Computed values

AlMeCl2 adsorbed on bare monoclinic HfO2(-111), adsorbed as the whole molecule, 0.76 per square nanometre
functional: ωB97M-V//r²SCAN+rVV10
remark: not checked against measurements; counts from the monomer, though the vapour can be largely dimers
adsorption energy (negative if bound): -3.53 eV